With rev-vdW-DF2, we obtain for the band of the rock of CH3 bonded to Si (mixed with the motion of the slab's own bonds; the highest in wavenumber of 3 such; 4 modes per cell) at the reacting site before the step O-H* + HfCl4 → O-HfCl3* + HCl on trimethylsilylated α-cristobalite SiO2(101) (2.4 OSiMe3/nm², 2.4 OH/nm²) (simulation cell of 1.6 nm²) (remark: not checked against measurements; one of several forms of this termination; less sure, as it couples to atoms that were held) an infrared intensity (per cell, field normal to the surface) of 38 km/mol.
With DFT (PBEsol), we obtain for the band of the Hf-N stretch of NH2 bonded to Hf (the lower in wavenumber of 2 such; one mode per cell) at the reacting site before the step N-HfCl(NH2)2* + NH3 → N-Hf(NH2)3* + HCl (earlier: HfCl4 binds at N-H and loses Cl as HCl, then NH3 replaces the grafted group's Cl with NH2, releasing HCl (twice)) on β-Si3N4(0001) with 6.0 NH2 and 6.0 NH per nm² (1.5 nm² cell) (remark: not checked against measurements; less sure, as it couples to atoms that were held) an infrared intensity (per cell, field normal to the surface) of 4.7 km/mol.
With r2SCAN+rVV10, we obtain for the band of the antisymmetric B-H stretch of BH2 bonded to two Si (one mode per cell) at the reacting site after the step B2H6(g) → BH3* + BH3(g) (at the two atoms of one dimer (bare Si and bare Si)) on otherwise H-passivated Si(001)-(2×1) surface (simulation cell of 2.4 nm²) (remark: not checked against measurements; the product may have lower forms) an infrared intensity (per cell, field normal to the surface) of 0.0 km/mol.